First-principles data

formula  theory  result
decomposition of surface-bound CH3CH2C(O)CHCHCHCH to surface-bound CH3CH2C(O)CHCHCCH and hydrogen adatom on Mo(110)  rev-vdW-DF2  dTS(C-H), breaking bond 1.43 Å; magnitude of the imaginary frequency at the transition state in the rigid-slab approximation 695 cm⁻¹; net adsorbate charge at the transition state from Bader analysis -2.18 e; E_ZPE(TS) − E_ZPE(IS) -0.14 eV
reaction Ir(CH2CHCHCH2)* + O* → Ir(CH2CHCCH2)* + OH* on the Ir(211) surface  rev-vdW-DF2  dTS(C-H), breaking bond 1.54 Å; d(H–O) at the transition state for the incipient bond 1.09 Å; magnitude of the imaginary frequency at the transition state in the rigid-slab approximation 644 cm⁻¹; net adsorbate charge at the transition state from Bader analysis -0.48 e; E_ZPE(TS) − E_ZPE(IS) -0.12 eV
reaction CH3C(C)O* + O* → CH2C(C)O* + OH* on the Ru(10-15) surface  rev-vdW-DF2  dTS(C-H), breaking bond 1.47 Å; d(H–O) at the transition state for the incipient bond 1.19 Å; magnitude of the imaginary frequency at the transition state in the rigid-slab approximation 1273 cm⁻¹; net adsorbate charge at the transition state from Bader analysis -1.52 e; E_ZPE(TS) − E_ZPE(IS) -0.14 eV
Rh(211): cyclo[CH(O)CHCH2CHCHCH]* → cyclo[CCH(O)CHCHCHCH2]* + H*  rev-vdW-DF2  dTS(C-H), breaking bond 1.49 Å; magnitude of the imaginary frequency at the transition state in the rigid-slab approximation 698 cm⁻¹; net adsorbate charge at the transition state from Bader analysis -0.72 e; E_ZPE(TS) − E_ZPE(IS) -0.15 eV